When the complex formed by a magnesium substitutional on hafnium and a fluorine substitutional on oxygen in ordered Hf0.5Zr0.5O2 (space group Pc) (polar orthorhombic phase, Hf and Zr in alternate (001) planes, charge 0, spin 1/2, on the O site with 1 Hf and 2 Zr at a mean 2.11 Å, about C1 symmetry, nucleus: O with 2 Zr at 2.05 to 2.15 Å and 1 Hf at 2.13 Å, 2.78 Å from the atom with the most spin) is calculated with PBEsol on HSE06 geometries (remark: this charge is never the stable one), the isotropic ¹⁷O HFCC is -3.91 MHz, the ¹⁷O anisotropic HFCC A_aniso (A∥ = A_iso + 2A_aniso) is -4.33 MHz, the ¹⁷O nuclear quadrupole coupling e²Qq/h is 1.88 MHz and the N↑ − N↓ in the atom's Voronoi cell is 0.025 electrons.

When the recoil ejection of N from the surface of initially adsorbate-free Ru(0001) slab with N added at an areal density of 1.3 nm⁻² (outermost surface N, 3-fold coordinated to Ru, one run after a 6.583 eV kick straight out along the normal, lateral cell area 0.76 nm², 0 K) is calculated with r2SCAN molecular dynamics, the increase in potential energy at t = 5.9 fs is 1.72 eV, the increase in potential energy at t = 13.69 fs is 4.46 eV, the increase in potential energy at t = 26.27 fs is 5.61 eV, the increase in potential energy at t = 42.99 fs is 5.95 eV and the increase in potential energy at t = 65.45 fs is 6.06 eV.

When the etch step (*O)2Si(OH)2 + H2O(g) → (*O)Si(OH)3 + *OH (H2O breaking the Si-O back bond; once the site has reacted with 1 H2O) on amorphous SiO2 with 1.4 × 10¹⁴ free OH groups/cm² (Si center with Si-O distances of 1.61, 1.62, 1.63 and 1.63 Å before reaction, 1.63 Å bond cleaved, 1.45 nm² simulation cell) is calculated with transition-state theory on r2SCAN+rVV10 (remark: this method missed its lab check on barriers; a higher saddle may lie on the way; one patch of a glass that a learned potential made; one site of one small amorphous model; the surface is metastable, as it has a lower form), the log₁₀ of the barrier-crossing rate (s⁻¹ per free site) from the gas phase at 25 °C and 1 Torr is -11.7, the log₁₀ of the barrier-crossing rate (s⁻¹ per free site) from the gas phase at 250 °C and 1 Torr is -6.1, the log₁₀ of the barrier-crossing rate (s⁻¹ per free site) from the gas phase at 600 °C and 1 Torr is -3.0, the log10 of the rate constant in s⁻¹ for reaction from the adsorbed state at 25 °C is -11.2, the log10 of the rate constant in s⁻¹ for reaction from the adsorbed state at 250 °C is -1.2 and the log10 of the rate constant in s⁻¹ for reaction from the adsorbed state at 600 °C is 4.1.

We ran HSE06 on r2SCAN geometries on an O atom (bonded to 3 In; 3.26 Å from the defect) at an O vacancy (charge +2; the missing O was bonded to 4 In; nearest metals In at 2.3 Å, In at 2.5 Å, In at 2.5 Å, In at 3.1 Å and In at 3.6 Å) in a-In–Ga–Zn–O with cation ratio In:Ga:Zn = 10:1:1 (remark: such values missed their lab check; a learned potential made the glass) and found that its ¹⁷O quadrupolar coupling constant C_Q is 5.61 MHz.

We ran RPBE on rescaled PBEsol geometries on atomic I_ads on the (100) face of copper (Cu) (space group Fm-3m) (surface: vicinal (9 -1 1) (no reconstruction), step-edge direction: [011], terrace width: 11.4 Å, coverage: 1 I per 7.6 Å of step, adsorption site: step, coordination: 2 Cu (step edge) + 1 Cu (step foot)) (remark: not checked against measurements) and found that its energy relative to the most stable terrace site is 0.06 eV.

When a surface Mo atom (bonded to 10 Mo, and to Co of the adsorbate; 0.1 Å above the adsorbate-free surface's top heavy atom) beside intact adsorbed CoCp2 on adsorbate-free Mo(110) (coverage 0.89 × 10¹⁴ cm⁻²) is calculated with r2SCAN+rVV10 (remark: partly dissociated, with a bond stretched by over 18%), the d_min(Mo–Mo) is 2.65 Å, the length of the longest molybdenum–molybdenum bond is 3.39 Å and the molybdenum–cobalt bond distance to the adsorbate is 2.34 Å.

We ran DD-RSH-CAM on the chromium interstitial in alpha-germanium monoselenide (space group Pnma) and found that its shortest Cr–Se separation, defect charge -1 is 2.46 Å.

When the complex formed by a silicon substitutional on zirconium and a chlorine substitutional on oxygen in m-zirconium oxide (energetically preferred configuration in each charge state) is calculated with HSE (remark: not checked against measurements), the P_min (q = -1, E_F at VBM), lowest principal value of the elastic dipole tensor P_ij (P > 0 for expansion) is 1.6 eV, the intermediate principal value of the force dipole tensor (elastic dipole, positive for dilation of the crystal) in the -1 charge state, E_F at the valence band top is 6.2 eV and the largest principal elastic dipole component, q = -1, Fermi level referenced to and set at the VBM (positive sign for lattice dilation) is 12.3 eV.